Simulation summary

With vdW-DF2, we obtain for an Au dopant on a Zn site (next to 4 Se) in HgZnSeTe (P$\bar{4}$m2) (1 of 8 replaced) (remark: doubtful: it includes the strain energy of another functional's geometry) a substitution energy of 1.82 eV.
With MACE-MPA-0 (machine-learned potential), we obtain for a Sb dopant on a Cd site in CdB$_{2}$GeO$_{6}$ (R$\bar{3}$) (1 of 4 replaced) a substitution energy of 1.18 eV.
Calculations on a Bi dopant on a Te site in BeCu$_{2}$SiTe$_{4}$ (I$\bar{4}$2m) (1 of 16 replaced) with DFT (r2SCAN) (remark: doubtful) yield a substitution energy of 1.23 eV.
Calculations on a Bi dopant on a Sb site in BaSbAs$_{2}$ (C2/m) (1 of 8 replaced) with PET-MAD-S 1.6 (machine-learned potential) yield a substitution energy of 0.17 eV.
With r2SCAN+D3(BJ)-ATM, we obtain for a Hf dopant on a W site (site 3 of 3) in Ti$_{5}$W$_{3}$C$_{4}$ (R3m) (1 of 12 replaced) a substitution energy of -0.89 eV.
Calculations on Pb substituting for Ga (site 3 of 5) in Ga5P4Sb (Cm) (1 in 15) with r2SCAN+rVV10 yield a substitution energy of 2.33 eV.
Calculations on a Mo dopant on a Cu site in cuprite Cu$_{2}$O (1 of 32 replaced) with DFT (r2SCAN) yield a substitution energy of 1.78 eV.
Calculations on a Pb dopant on a Na site in CsRbNa$_{2}$S$_{2}$ (P4mm) (1 of 8 replaced) with DFT (LDA) (remark: doubtful: it includes the strain energy of another functional's geometry) yield a substitution energy of 2.91 eV.
With vdW-DF-cx, we obtain for Ga substituting for Si in ThSi2-type YSi2 (I41/amd) (1 in 36) (remark: doubtful: it includes the strain energy of another functional's geometry) a substitution energy of -0.18 eV.
Calculations on a Mn dopant on a Sn site in ScSnO$_{2}$ (R$\bar{3}$m) (1 of 7 replaced) with r2SCAN+rVV10 (remark: doubtful) yield a substitution energy of -1.00 eV.
Calculations on a Bi dopant on an As site (site 2 of 2) in B$_{5}$P$_{2}$As$_{2}$Sb (R3m) (1 of 6 replaced) with PET-OMAD-S (machine-learned potential) yield a substitution energy of 2.27 eV.
Calculations on Ge substituting for P (site 3 of 3) in In5AlP6 (C2) (1 in 18) with PET-OMat-S (machine-learned potential) yield a substitution energy of 1.38 eV.